Calculations on Au4ScCa3 (P4/mmm) with DFT (PBEsol) yield an atomic volume of 22 Å^3/atom.